| formula | space group | case | functional | remark | result |
|---|---|---|---|---|---|
| Si(111) with top-site H termination (one H per top Si atom) and 7.8 Cl per nm² substituted for H | - | 1.15 nm² cell | RPBE//r2SCAN+rVV10 | r2SCAN+rVV10 missed its lab check on level shifts | shift of the vacuum level from the unmodified surface, relative to the potential deep in the slab 1.02 eV |
| a free-standing (001) film of 6 cation layers cut from monoclinic (P21/c) ZrO2 | - | with 1 H2O taken up on each face per 27 Å² cell | HSE06 on r2SCAN+rVV10 geometries | not checked against measurements; sensitive to the arrangement of H; the k-mesh can miss a band edge | electron affinity E_vac − EC (bulk EC, avg. of both faces) 2.58 eV |
| ferroelectric NbLiO3 | R3c, #161 | substitutional S impurity at the O site | HSE06 | a further charge may be stable | max. stable charge state q 6 e; lowest charge state that is stable 0.00 e |
| clean molybdenum (110) surface | - | reaction MoO2(acac)2 → C10H13MoO6* + H* (by C-H scission; MoO2(acac)2 = bis(acetylacetonato)dioxomolybdenum) at a full inhibitor layer of acetylacetone (enol) (bound by Hacac → C5H7O2* + ½ H2; 3.3 per nm²), 1.54 nm² cell | r2SCAN+rVV10 | an unconfirmed saddle | C–H distance between the reacting atoms in the transition state 1.72 Å; H–Mo distance between the reacting atoms in the transition state 1.93 Å; C–Mo distance between the reacting atoms in the transition state 2.77 Å |
| Cl/SiO2 (one atom on a pristine free-standing hexagonal bilayer) | - | at the transition state for passing through | r2SCAN+rVV10 | - | harmonic frequency of the adsorbate's highest mode (frozen substrate) 226 cm-1; 2nd highest guest harmonic frequency in the rigid-sheet approximation 207 cm-1 |
| monoclinic HfO2 | - | substitutional P impurity at the O site, on the O site with 3 Hf neighbours at a mean 2.08 Å, net spin 0 μB at charge +3 and 1 μB at charge +2, in a metastable form at charge +3 | HISS | it has rearranged away from the named sites; one charge is never the lowest (negative U) | mass-weighted displacement ΔQ between charge states +3 and +2 5.41 amu^½ Å; largest single-atom relaxation between charge states +3 and +2 0.63 Å |
| one extra K atom in a BPSG network with three B and two P to every 14 Si | - | charge +1, mean over cells | r2SCAN+rVV10 on r2SCAN geometries | not checked against measurements; the glass is a bond-switching model | energy barrier to migrate 10 Å from the most stable site 1.97 eV |
| clean tungsten (110) surface | - | acetone adsorbed, 1.13 nm² cell | r2SCAN+rVV10 | the adsorbed molecule has a nearly broken bond | adsorption energy of the intact molecule, negative when bound -2.24 eV |